Computed values

Ba2CdAl7 in P-4m2 by r²SCAN → ε″ (interband, 0.5 eV) 45, ε″ (interband, 0.75 eV) 41, ε″ (interband, 1 eV) 27, ε″ (interband, 1.25 eV) 19, ε″ (interband, 1.5 eV) 21, ε″ (interband, 2 eV) 33
BaAg2In3 in Cmcm by r²SCAN → ε″ (interband, 0.5 eV) 34, ε″ (interband, 0.75 eV) 30, ε″ (interband, 1 eV) 49, ε″ (interband, 1.25 eV) 45, ε″ (interband, 1.5 eV) 36, ε″ (interband, 2 eV) 25
Pt4AgZn5 in P4/mmm by r²SCAN → ε″ (interband, 3 eV) 9.6, ε″ (interband, 5 eV) 6.2
MgZn6Ga12 in R-3 by r²SCAN → ε″ (interband, 0.5 eV) 227, ε″ (interband, 0.75 eV) 143, ε″ (interband, 1 eV) 95, ε″ (interband, 1.25 eV) 76, ε″ (interband, 1.5 eV) 51, ε″ (interband, 2 eV) 25
Sc2HfC2 in R-3m by r²SCAN → ε″ (interband, 3 eV) 8.9, ε″ (interband, 5 eV) 7.8
Ir2NiGa in P4/mmm by r²SCAN → ε″ (interband, 0.5 eV) 58, ε″ (interband, 0.75 eV) 50, ε″ (interband, 1 eV) 46, ε″ (interband, 1.25 eV) 37, ε″ (interband, 1.5 eV) 33, ε″ (interband, 2 eV) 26
LaScNi2Ge2 in P-3m1 by r²SCAN → ε″ (interband, 3 eV) 13, ε″ (interband, 5 eV) 10
Pu2H3Cl in P-3m1 by r²SCAN → ε″ (interband, 0.5 eV) 2.6, ε″ (interband, 0.75 eV) 5.6, ε″ (interband, 1 eV) 8.2, ε″ (interband, 1.25 eV) 10, ε″ (interband, 1.5 eV) 8.9, ε″ (interband, 2 eV) 8.4
FeNi in Pmmn by r²SCAN → ε″ (interband, 0.5 eV) 33, ε″ (interband, 0.75 eV) 23, ε″ (interband, 1 eV) 23, ε″ (interband, 1.25 eV) 29, ε″ (interband, 1.5 eV) 26, ε″ (interband, 2 eV) 23
U3ScSb5 in P63/mcm by r2SCAN+rVV10 → ε″ (interband, 3 eV) 15, ε″ (interband, 5 eV) 12
Mo2Rh2Pt5 in C2/m by r²SCAN → ε″ (interband, 3 eV) 23, ε″ (interband, 5 eV) 6.5
Ti4CuC3 in P63/mmc by r²SCAN → ε″ (interband, 0.5 eV) 52, ε″ (interband, 0.75 eV) 36, ε″ (interband, 1 eV) 35, ε″ (interband, 1.25 eV) 28, ε″ (interband, 1.5 eV) 22, ε″ (interband, 2 eV) 18
ScMgNiZn in F-43m by r²SCAN → ε″ (interband, 3 eV) 11, ε″ (interband, 5 eV) 5.9
EuRhAl4Si2 in P4/mmm by r²SCAN → ε″ (interband, 0.5 eV) 50, ε″ (interband, 0.75 eV) 36, ε″ (interband, 1 eV) 29, ε″ (interband, 1.25 eV) 26, ε″ (interband, 1.5 eV) 24, ε″ (interband, 2 eV) 21
CaScZn17 in R3m by r²SCAN → ε″ (interband, 3 eV) 20, ε″ (interband, 5 eV) 4.4
Ba2GaBi4 in I4/mmm by r2SCAN+rVV10 → ε″ (interband, 0.5 eV) 44, ε″ (interband, 0.75 eV) 31, ε″ (interband, 1 eV) 26, ε″ (interband, 1.25 eV) 21, ε″ (interband, 1.5 eV) 18, ε″ (interband, 2 eV) 10
Sr4Ag2In in R-3m by r²SCAN → ε″ (interband, 3 eV) 4.9, ε″ (interband, 5 eV) 3.1
TiNi4Pt in F-43m by r²SCAN → ε″ (interband, 3 eV) 19, ε″ (interband, 5 eV) 6.2
ordered YNi2Sn0.5Ge1.5 in P-4m2 by r²SCAN → ε″ (interband, 3 eV) 9.8, ε″ (interband, 5 eV) 8.8
Sc4Zr5 in I4/mmm by r²SCAN → ε″ (interband, 0.5 eV) 100, ε″ (interband, 0.75 eV) 52, ε″ (interband, 1 eV) 36, ε″ (interband, 1.25 eV) 29, ε″ (interband, 1.5 eV) 24, ε″ (interband, 2 eV) 14
NbMoSi in Pnma by r²SCAN → ε″ (interband, 3 eV) 18, ε″ (interband, 5 eV) 11
LaMgPd4Ga2 in R-3m by r²SCAN → ε″ (interband, 0.5 eV) 105, ε″ (interband, 0.75 eV) 53, ε″ (interband, 1 eV) 42, ε″ (interband, 1.25 eV) 28, ε″ (interband, 1.5 eV) 15, ε″ (interband, 2 eV) 8.8
Ni3Ga2 in R-3m by r²SCAN → ε″ (interband, 0.5 eV) 60, ε″ (interband, 0.75 eV) 37, ε″ (interband, 1 eV) 35, ε″ (interband, 1.25 eV) 24, ε″ (interband, 1.5 eV) 19, ε″ (interband, 2 eV) 11
YRh2GaGe in I4mm by r²SCAN → ε″ (interband, 0.5 eV) 26, ε″ (interband, 0.75 eV) 30, ε″ (interband, 1 eV) 27, ε″ (interband, 1.25 eV) 23, ε″ (interband, 1.5 eV) 20, ε″ (interband, 2 eV) 17